{"formula": "AsP", "sg": "R3m", "case": "(11-20) surface, 12.7 Å film", "xc": "PBE+D3(BJ)", "remark": "doubtful: it includes the strain energy of another functional's geometry", "surface energy [J/m2]": 0.9}
{"formula": "Ba2Sn2Hf3ZrO12", "sg": "Cm, No. 8", "xc": "PBE0@PBE", "computed band gap [eV]": 4.9}
{"formula": "Al5GaSb6 (010)", "sg": "Cm, No. 8", "case": "t_film = 6.6 Å", "xc": "DFT-PBE", "remark": "doubtful: the gap is so narrow that the bands may be crossed or inverted", "computed band gap [eV]": 0.1}
{"formula": "SrZrTe6", "sg": "Amm2, No. 38", "case": "2D form, 1L", "xc": "PBE+D3(BJ)", "remark": "doubtful", "work function [eV]": 4.3}
{"formula": "GeSi5", "sg": "P2/m", "case": "N substituting for Ge, 1 in 4", "xc": "DFT-PBE", "remark": "doubtful: it includes the strain energy of another functional's geometry", "substitution energy [eV]": 1.2}
{"formula": "GST124", "sg": "R-3m, No. 166", "case": "neutral V_{Te} (next to 3 Sb and 3 Te), 28-site supercell", "xc": "DFT-r2SCAN", "mean outward shift of the defect site's first shell of neighbours [Å]": -0.097, "largest shift of a host atom [Å]": 0.484}
{"formula": "Sr2SeS", "sg": "P4/mmm", "xc": "PET-OMAD-S+D3(BJ) (machine-learned potential)", "shear modulus (Hill average) [GPa]": 31.62, "Young's modulus (Hill average) [GPa]": 78.51, "energy of mixing from SrSe and SrS in the Fm-3m structure [meV/atom]": 13.84, "Poisson's ratio (Hill average)": 0.241, "longitudinal speed of sound in a polycrystal [km/s]": 4.599, "transverse speed of sound in a polycrystal [km/s]": 2.685}
{"formula": "Ni2As", "sg": "P-62m", "xc": "PW91", "density of states within about 0.4 eV of the Fermi level [states/eV per atom]": 0.610}